| formula | symmetry | case | method | remark | result |
|---|---|---|---|---|---|
| HgMg$_{4}$Se$_{2}$Te$_{3}$ | R3m, rhombohedral | - | r2SCAN | - | atomic volume 31.0 Å^3/atom |
| Fe$_{5}$Pb$_{2}$Ge | I4/mmm, tetragonal | - | SevenNet-0 (machine-learned potential) | - | atomic volume 15.4 Å^3/atom |
| Y$_{2}$Ir$_{4}$InGe$_{3}$ | P-4m2, tetragonal | - | PET-OMat-S (machine-learned potential) | - | Hill shear modulus 34.28 GPa; Young's modulus E in the Hill approximation 95.30 GPa; elastic constant C$_{11}$ 172.7 GPa; elastic constant C$_{12}$ 129.7 GPa; elastic constant C$_{13}$ 127.0 GPa; elastic constant C$_{33}$ 187.8 GPa |
| C$_{8}$H$_{7}$BrO$_{2}$Ru | P-1, triclinic | - | r2SCAN+D3(BJ) | - | lowest optical phonon frequency at Γ (imaginary shown as negative) 35.14 cm-1 |
| ScFeNiGe2 | I-4m2 | - | SevenNet-0 (machine-learned potential) | - | elastic constant C$_{44}$ 21.97 GPa; Poisson's ratio (Hill) 0.407; longitudinal sound velocity v$_{l}$ (polycrystalline) 4.886 km/s; v$_{t}$ (polycrystal) 1.936 km/s; Debye characteristic temperature from elastic data 264.3 K |
| RbNaSc2S4 | P-6m2 | - | PET-MAD-S 1.6+D3(BJ) (machine-learned potential) | - | elastic constant C$_{44}$ 26.25 GPa; Poisson's ratio (Hill) 0.246; longitudinal sound velocity v$_{l}$ (polycrystalline) 5.657 km/s; v$_{t}$ (polycrystal) 3.285 km/s; Debye characteristic temperature from elastic data 388.1 K |
| Zr$_{2}$GeC MAX phase | - | - | HSE06 | - | atomic volume 16.4 Å^3/atom |
| PdAgZnGa | F-43m, cubic | - | r2SCAN | - | density of states N(E) averaged over approximately E$_{F}$ ± 0.2 eV 0.274 states/eV per atom; mean Fermi speed 12.15 10⁵ m/s; Hill shear modulus 28.51 GPa; Young's modulus E in the Hill approximation 79.74 GPa; elastic constant C$_{11}$ 142.2 GPa; elastic constant C$_{12}$ 125.6 GPa |
| Zr2AgNi3In2 | P-4m2 | -1.5% uniaxial strain along [001] | PBEsol | - | density of states N(E) averaged over approximately E$_{F}$ ± 0.2 eV 0.665 states/eV per atom; E$_{strained}$ − E$_{unstrained}$ 0.561 meV/atom; uniaxial normal stress (compression negative) -0.911 GPa |
| Ta$_{4}$N$_{5}$ | I4/m, tetragonal | biaxially strained by -3% in the (100) plane, cell otherwise fixed | r2SCAN | - | density of states N(E) averaged over approximately E$_{F}$ ± 0.2 eV 0.157 states/eV per atom; E$_{strained}$ − E$_{unstrained}$ 57.88 meV/atom; mean in-plane stress σ$_{∥}$ (positive = tensile) -29.36 GPa |
| AlGaNb2O8 | Cm | - | GW (G0W0 from r2SCAN) | - | computed bandgap 5.49 eV |
| Au$_{2}$Ag$_{2}$Sn | C2/c, monoclinic | - | TASK | - | computed bandgap 0.00 eV |
| MnPtO$_{3}$ | R-3, rhombohedral | - | LDA | - | largest atomic spin magnetic moment 4.175 μB |
| C$_{10}$H$_{6}$Tl$_{2}$F$_{4}$N$_{4}$ | C2/m, monoclinic | under 1 GPa | N12 | - | electron effective mass 2.15 m_0 |
| C$_{7}$H$_{3}$ClN$_{2}$O$_{2}$ | P-1, triclinic | - | evGW0@r2SCAN | - | computed E$_{g}$ (direct) 6.310 eV |
| Fe$_{5}$In | Cmmm, orthorhombic | - | r2SCAN | - | spin polarisation near the Fermi level -43.89 %; largest atomic spin magnetic moment 2.864 μB |
| InGaMgO$_{4}$ | R3m, rhombohedral | - | MACE-MPA-0 (machine-learned potential) | - | atomic volume 12.1 Å^3/atom |
| Cd$_{3}$SnSeTe$_{3}$ | R3m, rhombohedral | - | LDA | - | density of states N(E) averaged over approximately E$_{F}$ ± 0.2 eV 0.208 states/eV per atom |
| Na$_{3}$Ga | P4/mmm, tetragonal | - | PBEsol | - | density 2.020 g/cm³; ⟨d$_{NN}$⟩ 3.202 angstrom; lattice parameter along the a axis 3.491 angstrom; cell parameter along the c axis 9.359 angstrom; average first-shell bond length around the Na site 3.524 angstrom |
| Y$_{3}$Ru$_{2}$Au | P4/mmm, tetragonal | - | PBEsol | - | computed bandgap 0.00 eV |
| Hf$_{2}$Ti$_{2}$Cd$_{2}$AlGa | Pmm2, orthorhombic | - | HSE12 | - | computed bandgap 0.00 eV |
| NbP2 | C2/m | -3% biaxial strain in the (010) plane, other dimensions held | r2SCAN | - | E$_{strained}$ − E$_{unstrained}$ 43.28 meV/atom; mean in-plane stress σ$_{∥}$ (positive = tensile) -15.32 GPa |
| Pb2Hg2ZnTe5 | I-4m2 | on the lattice of Cd2Hg2ZnTe5 | PBEsol | - | computed E$_{g}$ (direct) 0.645 eV |
| Hg3GeS2Se2 | Cmmm | on the lattice of Pb3GeS2Se2 | PBEsol | - | reflectance at 589 nm 54.88 %; refractive index at 589 nm 3.347; extinction coefficient k at 589 nm 3.283; refractive index at 193 nm 1.235; extinction coefficient k at 193 nm 1.283 |
| Zr$_{2}$Co$_{2}$Cu | Immm, orthorhombic | - | r2SCAN | doubtful: the average over energy may be far from the value at the Fermi level itself, and can even change the other way | density of states N(E) averaged over approximately E$_{F}$ ± 0.2 eV 0.849 states/eV per atom |
| LiMn3O6 | C2/m | - | r2SCAN | - | total magnetic moment per atom 1.00 μB/atom |
| Fe$_{2}$InGa$_{3}$Se$_{8}$ | C2, monoclinic | ferromagnetic | r2SCAN | doubtful: it includes the strain energy of another functional's geometry | ΔE$_{f}$ -0.60 eV/atom |
| C$_{5}$H$_{5}$ClISb | P2$_{1}$/m, monoclinic | - | r2SCAN+D3(BJ)-ATM | - | atomic volume 17.6 Å^3/atom |
| UFe2P2 | #129 | +1.5% biaxial strain in the (001) plane, other dimensions held | PBEsol+SOC | - | total magnetic moment per atom 0.02 μB/atom |
| Ti$_{3}$VMo$_{4}$Pd$_{4}$ | Pmm2, orthorhombic | - | PBEsol | - | computed bandgap 0.00 eV |
| Mg5NiIn | P4/mmm | -1.5% biaxial strain in the (001) plane | LDA | - | density of states N(E) averaged over approximately E$_{F}$ ± 0.2 eV 0.402 states/eV per atom |
| Ga5Al3TeSe7 | P3m1 | - | r2SCAN+D3(BJ) | - | computed E$_{g}$ (direct) 0.981 eV |